PBEsol+SOC gives cesium cerium iodide (Cs₂CeI₆) in Fm3̄m, #225 a hole effective mass m_h* harmonically averaged over directions of 0.846 mₑ.
mBJ predicts that HO₅PZn₂ in P1̄, #2 (remark: doubtful) has a hole effective mass m_h* harmonically averaged over directions of 4.187 mₑ.